Within r²SCAN, YMg3Pt (P21/m) is found to have a calculated band gap including spin-orbit coupling of 0.00 eV. Within r²SCAN, NbV6Mo2 (C2/m) is found to have a C11 of 276 GPa, a C12 of 126 GPa, a C13 of 159 GPa, a C22 of 307 GPa, a C23 of 136 GPa and a C33 of 297 GPa. Within r²SCAN+rVV10, C₁₃H₃₂Br₂N₂O₂ (P1, no. 1) is found to have a compression modulus of 12 GPa. Within r²SCAN+U, betaII-lithium manganese silicate is found to have a m_e* along a of 0.49 m₀, an electron mass parallel to the c-axis of 0.50 m₀ and an electron m* (∥ b) of 0.53 m₀. Within r²SCAN, LiPuOTe (P4/nmm) is found to have a mean Bader charge on lithium atoms of 0.86 e, a mean Bader charge on plutonium atoms of 1.98 e, a mean Bader charge on oxygen atoms of -1.33 e and a mean Bader charge on tellurium atoms of -1.50 e. HfInCuTe₂Se (Cmcm, no. 63) was studied in r²SCAN with spin–orbit coupling, where its bandgap (r2SCAN, SOC included) equals 0.14 eV. Within r²SCAN shifted to the HSE06 gap, Ca2InVO6 (P21/c) is found to have a principal index of refraction at λ = 589 nm with vibration direction 16° from c of 2.42, a refractive index at 589 nm in a direction 51° from the a axis of 2.45 and an index of refraction along b at a wavelength of 589 nm of 2.46. cesium iodate (CsIO₃) (R3m, no. 160) was studied in r²SCAN, where its electron density-of-states effective mass equals 1.2 m₀, its effective density of states in the conduction band at 300 K equals 3.2e+19 cm^-3, its energy distance from the lowest conduction band to the next equals 0.00 eV, its valence-band hole effective mass equals 1.3 m₀, its hole density-of-states effective mass equals 1.2 m₀ and its N_V (300 K) equals 3.4e+19 cm^-3. SnInCuSe₄ (Imma, no. 74) was studied in r²SCAN+rVV10, where its energy spacing of the two uppermost valence bands equals 0.02 eV. Fe₁₂O₁₃ (P1, no. 1) was studied in r²SCAN+U, where its electron density-of-states effective mass equals 28 m₀, its effective density of states in the conduction band at 300 K equals 3.7e+21 cm^-3, its ΔE to next CB (same spin) equals 0.02 eV, its hole density-of-states effective mass equals 26 m₀, its N_V (300 K) equals 3.3e+21 cm^-3 and its splitting between the top valence band and the next same-spin band equals 0.01 eV. Within r²SCAN, YAu6In (C2/m) is found to have a volume per atom of 19.1 Å^3/atom. AuPd₃Sr₂Si₄ (P4̄m2, no. 115) was studied in r²SCAN, where its L* equals 78, its redness (a*) equals 2, its CIELAB b* equals 14 and its chroma C* equals 14. KNiTc2O8 (C2/m) was studied in r²SCAN, where its mean atomic spin moment of nickel including its induced spin density equals 1 μ_B. Within r²SCAN, Ga₄Pd₁₁Mg₉ (Cmmm, no. 65) is found to have a Drude plasma energy ħΩ_p of 4.70 eV, an rms band velocity at the Fermi level of 6.64 ×10⁵ m/s, a bulk resistivity × electron mean free path of 17.0 ×10⁻¹⁶ Ω m², a plasma frequency along the direction where it is lowest of 4.45 eV, a maximum plasma frequency of 4.83 eV and a ρ × λ (best axis) of 15.9 ×10⁻¹⁶ Ω m². Within r²SCAN, Zn₃Cu₂Ca₄ (C2/m, no. 12) is found to have an unscreened Drude ħω_p of 3.91 eV, a minimum unscreened plasma energy over polarizations of 3.13 eV, a lowest volume plasmon energy E_p of 10.48 eV, a −ε′/ε″ (633 nm) of 1.4, a fraction of incident sunlight absorbed by an opaque specimen of 28 % and a T_lum (film thickness 10 nm) of 45 %. Within r²SCAN, trirutile-type magnesium bismuthate is found to have a mean atoms-in-molecules (AIM) basin volume for Bi of 12.6 Å3, a mean atoms-in-molecules (AIM) basin volume for Mg of 4.7 Å3 and a mean atoms-in-molecules (AIM) basin volume for O of 14.1 Å3.